Computed values

With r²SCAN, we obtain for an O atom (bonded to 1 In, 1 Ga and 2 Zn; 3.00 Å from the defect) at interstitial H (charge +1; as a hydroxyl; nearest metals Zn at 2.3 Å, Zn at 2.3 Å, Zn at 2.6 Å, Zn at 2.6 Å and In at 2.8 Å) in non-crystalline InGaZnO₄ (remark: such values missed their lab check; a learned potential made the glass) a quadrupole coupling C_Q of ¹⁷O of -3.69 MHz and a field-gradient asymmetry η of 0.44.